DFT results

According to DFT (r2SCAN), Ni3CoWTa3B4 in Pm has a volume of 11 Å³/atom.